We ran r²SCAN on HSE06 geometries on the Ge–Ge complex (Ge_Si–Ge_Si) in alpha-quartz SiO2 (charge -1, spin 1/2, about C1 symmetry, nucleus: O with 2 Ge at 1.72 to 1.92 Å, 1.92 Å from the atom with the most spin) (remark: this charge is never the stable one; the sign means little, as η is near 1) and found that its quadrupole coupling eQVzz/h of ¹⁷O is 5.86 MHz.